Computed values

## Ga3 Ho1 Ru1 (Pm-3m, cubic)
r2SCAN results
ħω_ph at 50% of cumulative ρ(77 K): 12 meV

## TaRu3 (P-6m2)
r2SCAN results
ħω_ph at 50% of cumulative ρ(77 K): 12 meV

## Ba1 In2 Ir1 (Cmcm, orthorhombic)
r2SCAN results
ħω_ph at 50% of cumulative ρ(77 K): 8.5 meV

## Ni1 P1 Ti1 (Pnma, orthorhombic)
r2SCAN results
ħω_ph at 50% of cumulative ρ(77 K): 20 meV